Simulation summary

| compound | space group | method | energy of formation [eV per atom] |
|---|---|---|---|
| C38H52N2Se2 | P-1 | MACE-MPA-0+D3(BJ) (machine-learned potential) | -0.2 |